First-principles data

- monoclinic MoTi2HfC2N2 (space group C2, monoclinic), C2 site ordering: PET-OMat-S (machine-learned potential) G_H 165.6 GPa, Hill Young's modulus E_H 406.1 GPa, maximum zone-centre phonon frequency ω_max of the modelled cell 690.4 cm^-1, relative energy E_rel (reference: Imm2 ordering) -9.274 meV per atom, polycrystalline Poisson's ratio ν (Hill average) 0.226, polycrystalline longitudinal elastic wave velocity v_l 7.517 km/s
- monoclinic ordered Mg0.5Zn0.5O (space group Cm, monoclinic), under biaxial strain of -1.6% in the (001) plane: r2SCAN meta-GGA electron effective mass 0.30 m₀
- monoclinic WMg3N4 (space group C2/m, monoclinic), under biaxial strain of +1% in the (001) plane, other dimensions fixed: mBJ hole eff. mass (directional harmonic avg.) 1.006 m₀
- LuSi2 (space group I41/amd): DFT-LDA density of electronic states g(E) within roughly 0.2 eV on either side of the Fermi level 0.354 states/eV per atom
- tetragonal Tl5Ag (space group I4/mcm, tetragonal): HSE06 hybrid DFT (remark: without LO-TO splitting) highest Γ-point phonon frequency 93 cm^-1
- Co2PdSi2 (space group P3m1): DFT (PBEsol) density of electronic states g(E) within roughly 0.2 eV on either side of the Fermi level 0.756 states/eV per atom, spin polarization near the Fermi level -42.13 %, largest local spin magnetic moment μ_spin 1.810 μB
- rhombohedral COS (space group R3m, rhombohedral): QSGW calculated lowest direct bandgap 9.667 eV
- SrCaN4 (space group C2): PET-MAD-S 1.6 (machine-learned potential) formation energy per atom -0.66 eV atom⁻¹
- monoclinic Al7N2P2As3 (space group Cm, monoclinic): SevenNet-0 (machine-learned potential) lowest zone-center optical phonon frequency (negative if imaginary) 79.54 cm^-1
- tetragonal CoIr9Ru2 (space group P4/mmm, tetragonal), under biaxial strain of -1.2% in the (001) plane: DFT (PBEsol) a 3.749 Å, unit-cell parameter c 11.49 Å, density 20.47 g/cm^3, mean nearest-neighbour (NN) spacing 2.651 Å, distance from cobalt to the closest atom in its first coordination shell 2.651 Å, longest center-to-vertex distance in the Co coordination polyhedron 2.663 Å
- AgBC4N4 (space group P-43m), -0.8% biaxial strain in the (001) plane: HSE12 calculated energy band gap 6.55 eV
- monoclinic Sn2HfSe6 (space group C2/m, monoclinic): r²SCAN+D3(BJ) volume per atom 26.2 Å³/atom